DFT results

* Zr(10$\bar{1}$1) deposited on SrMg(110): r2SCAN+rVV10 ideal work of separation (W$_{sep}$) 1.88 J/m^2, closest atomic contact across the interface 3.04 Å, contact potential difference Φ(Zr) − Φ(SrMg) 0.76 eV